crystal & space group & system & method & remark & result \\
\hline
(0001)-oriented β-Si$_{3}$N$_{4}$ with surface concentrations of 6.0 × 10¹⁴ OH/cm² and 6.0 × 10¹⁴ NH/cm² & - & Al atom (bonded to 2 C and Cl, and to O of the surface) of intact adsorbed AlMe2Cl, coverage 0.67 per nm² & HSE06 ΔSCF on r²SCAN+rVV10 geometries & its lab check passed, but had no case like this; the surface is metastable, as it has a lower form; its calibration, in a metal, may not carry over; a bond of the surface opens & Al 2p3/2 binding energy (referenced to the vacuum level of the adsorbate-free surface, calibrated to one measured line) 77.97 eV \\
zircon-type ZrSiO$_{4}$ & - & Ce$_\text{Si}$ center & DD-RSH-CAM & the carriers may be the host's own; a charge may not be stable; a further charge may be stable; not checked against measurements & maximum stable charge state, q$_{max}$ 2 e \\
hydroxylated (-111)-oriented monoclinic HfO$_{2}$ surface with 2.3 × 10¹⁴ terminal and 2.3 × 10¹⁴ bridging OH per cm² & - & band of the symmetric C-H stretch of CH2 bonded to two C (mixed with the symmetric C-H stretch of CH3 bonded to C; one mode per cell) at the reacting site after the step O-H* + Si(nPr)Cl3 → O-Si(nPr)Cl2* + HCl, 1.3 nm² cell & DFT-PBEsol & such values missed their lab check in r2SCAN+rVV10; the product may have lower forms & ω$_{harm}$ 2947 cm⁻¹ \\
initially bare cubic TaN(100), then modified (added F: 10.4 per nm²) & - & recoil ejection of F from the surface, kick along the outward normal to the F atom, which has 1 F-Ta bond to the surface and is outermost, 0.77 nm² cell at 0 K, one trajectory after a recoil of 6.123 eV & r²SCAN molecular dynamics & - & out-of-plane kinetic energy of the fluorine atom at 7.21 fs 4.36 eV; out-of-plane kinetic energy of the fluorine atom at 16.39 fs 2.39 eV; out-of-plane kinetic energy of the fluorine atom at 28.96 fs 1.29 eV; out-of-plane kinetic energy of the fluorine atom at 42.3 fs 0.90 eV; out-of-plane kinetic energy of the fluorine atom at 59.14 fs 0.72 eV \\
titanium & #194 & Zn dissolved & optB86b-vdW on r²SCAN geometries & the same calculation in r2SCAN missed its lab check & equilibrium interstitial diffusion activation energy Q, measured from its lowest-energy site 2.69 eV \\
magnesium oxide & #225 & Sc$_\text{Mg}$-Va$_\text{Mg}$, charge 0, spin 1/2, about Cs symmetry, nucleus: O with 6 Mg at 2.08 to 2.14 Å, 2.94 Å from the atom with the most spin, mean of 2 alike & DFT-HSE06 & HSE06, which gave the structure, may spread the hole too far & isotropic hyperfine interaction with the oxygen-17 nucleus -2.13 MHz; electron–nuclear dipolar coupling constant T for ¹⁷O (A∥ = A$_{iso}$ + 2T) -4.94 MHz; ¹⁷O nuclear quadrupole coupling e²Qq/h -0.71 MHz; EFG asymmetry parameter η 0.60; ∫(ρ↑ − ρ↓) dV over the atom's Voronoi cell 0.027 electrons; net s-electron spin within the atom's projector augmented-wave sphere 0.001 electrons \\
a-InZnO (In:Zn = 1:2) & - & Zn atom (with a share of the trapped electrons; neighbours O at 1.97, 2.03 and 2.06 Å; nearest metal In at 2.64 Å; 1.96 Å from the defect) at an O vacancy with one H 4.2 Å away (charge -1; as H on metal; the missing O was bonded to 2 In and 2 Zn; the metals nearest to the vacant site are In at 1.6 Å, Zn at 2.0 Å, Zn at 2.5 Å, In at 3.1 Å and Zn at 3.3 Å) & DFT-r2SCAN & not checked against measurements; a learned potential made the glass; it may ionize in a larger cell; metals trap two of the electrons, and in HSE06 such forms are almost never as stable as charge +1; without the cell's charged background, about 0.2 eV higher per unit of positive charge; with the core hole its sign may differ & initial-state zinc 1s core-electron binding energy minus its mean value in the film without defects 0.61 eV; Zn 1s BE shift (initial state only, same atom, defective minus pristine) 0.76 eV \\
gas-phase CpH elimination InCp + HBr → InBr + HCp & - & - & ωB97M-V//ωB97X-D3(BJ) & - & Eckart tunnelling factor κ at 100 °C for the highest TS 1.8; Eckart tunnelling factor κ at 200 °C for the highest TS 1.5; Eckart tunnelling factor κ at 300 °C for the highest TS 1.3; Eckart tunnelling factor κ at 400 °C for the highest TS 1.2 \\
α-cristobalite SiO$_{2}$(101) slab with single (Q3) silanols at a coverage of 4.9 nm⁻² & - & Si atom (in C6H18ClSb2Si2; bonded to 3 C and Sb; one of 2 alike) of the adsorbed product of the step O-SbCl2* + Sb(SiMe3)3 → O-SbCl(Sb(SiMe3)2)* + SiMe3Cl (earlier: SbCl3 binds at O-H and loses Cl as HCl), coverage 0.61 per nm² & HSE06 ΔSCF on r²SCAN+rVV10 geometries & not checked against measurements; the product may have lower forms; less sure, as electrons probably drifted into a level that the hole pulls down & core-level Si 2p3/2 binding-energy shift (relative to Si bonded to 3 C and Sb in gaseous Sb(SiMe3)3) 0.10 eV \\
hydroxylated α-Al2O3(0001), with 15.3 bridging OH per nm² & - & band of the wag of CH2 bonded to C and Zn (mixed with the rock of CH3 bonded to C; one mode per cell) at the reacting site after the step O-SiMe3* + ZnEt2 → O-ZnEt* + SiMe3Et (earlier: SiMe3(NMe2) binds at O-H and loses NMe2 as HNMe2), 1.4 nm² cell & r²SCAN+rVV10 & the product may have lower forms & assigned motion's contribution to the vibrational band 49 % \\
zirconium disilicide & #63 & vacancy-assisted Cu migration, on Si's site, paired with a vacancy of Si, axes c < a < b & PBEsol on r²SCAN geometries & not checked against measurements & solute–vacancy binding energy (positive = attractive) -0.24 eV \\
As2Se3 & C2/m & interstitial Au & r²SCAN+rVV10 with HSE06 band edges & a lower state may be missing; this method missed its lab check on levels & zero-phonon line (ZPL) for electron capture at q = 0 0.68 eV \\
RuCl4(ads) on Al-precovered Ru(0001) with an Al areal density of 13.8 × 10^14 cm⁻² & - & 1.02 nm² cell & r²SCAN+rVV10//rev-vdW-DF2 & the same calculation in rev-vdW-DF2 missed its lab check on clean surfaces; it may split as it lands; may be bound too weakly, as this method favours another spin & shift in adsorption energy vs. the clean surface (positive if weaker) 0.50 eV \\
a-InGaO (In:Ga = 1:5) & - & Ga atom (bonded to 4 O; 3.84 Å from the defect) at an O vacancy holding one H (charge -1; as H on metal; the missing O was bonded to 3 Ga; nearest metals Ga at 2.0 Å, Ga at 2.2 Å, Ga at 2.2 Å, Ga at 3.4 Å and In at 3.5 Å) & DFT-r2SCAN & such values missed their lab check; a learned potential made the glass; it may ionize in a larger cell; metals trap two of the electrons, and in HSE06 such forms are almost never as stable as charge +1; the sign means little, as η is near 1 & ⁷¹Ga C_Q 13.9 MHz; EFG asymmetry parameter η 0.99 \\
amorphous 2:1:2 indium-gallium-zinc oxide & - & In atom (neighbours O at 1.99, 2.02, 2.15 and 2.18 Å; nearest metal Zn at 3.09 Å; 1.69 Å from the defect) at an O vacancy (charge +2; the missing O was bonded to 2 In and 1 Zn; nearest metals In at 1.7 Å, In at 2.4 Å, Zn at 2.8 Å, Ga at 3.1 Å and Zn at 3.5 Å) & DFT-r2SCAN & such values missed their lab check, which had only other elements; a learned potential made the glass & QCC C_Q for In-115 -446 MHz; EFG asymmetry parameter η 0.50 \\
reactant complex of the gas-phase protolysis TaH2Cp2Cl + HCl → TaHCp2Cl2 + H2 & - & singlet & ωB97X-D3(BJ) & - & interatomic distance for the H-H bond made in the reaction 2.70 angstrom; H–H Mayer bond order (bond formed in the reaction) 0.00 \\